Calculated properties

crystal	space group	case	theory	result
MgScTiS$_4$	Imma	F$_\text{S}$ (next to 1 Mg, 1 Sc and 2 Ti), with 6.25% fluorine	r2SCAN	DOS within ~0.4 eV of E$_F$ 0.216 states/eV per atom; DOS spin polarization near E$_F$ 87.09 %; total spin magnetic moment of the cell 5 Bohr magnetons; maximum spin magnetic moment on a single atom 1.025 Bohr magnetons
La$_5$Si$_3$O	Fmmm	V$_\text{La}^{0}$ (14-fold site), 36-atom supercell, referenced to the pure elements	PET-MAD-S 1.6 (machine-learned potential)	formation enthalpy 1.1 eV
AgCo$_4$MnTe$_5$Se$_3$	Cm	-	MACE-MPA-0 (machine-learned potential)	arithmetic mean of the Voigt and Reuss shear moduli 26.24 GPa; polycrystalline Young's modulus (Hill) 69.99 GPa; highest Γ-point phonon frequency of the simulation cell 259.6 cm⁻¹; mixing enthalpy with respect to F$\bar{4}$3m AgCo$_4$MnSe$_8$ and F$\bar{4}$3m AgCo$_4$MnTe$_8$ -6.186 meV atom⁻¹; ν$_{VRH}$ 0.334; polycrystalline longitudinal elastic wave velocity v$_l$ 3.862 km/s
Zr$_3$TaPt$_2$Ge$_4$	Cm	-	PBEsol	bulk modulus B$_0$ 169 GPa
GdPdTl	P$\bar{6}$2m	(10$\bar{1}$0) slab, 6.7 Å thick layer	r2SCAN	net spin moment 2.6 μ_B/atom
Pd2Bi	P-62m	(10-10) surface, 6.7 Å film	r2SCAN	surface energy 0.9 J m-2
NbPdZn$_2$	-	(110) slab, thickness ≈ 8 Å, indices referred to the ordered cell, W substituted for the outermost Nb	HSE06	work function Φ 4.4 eV
Zr6Ru5Pd	C2/m	Nb substituting for Zr (14-fold site), 1 in 12	BLYP	DOS within ~0.4 eV of E$_F$ 0.625 states/eV per atom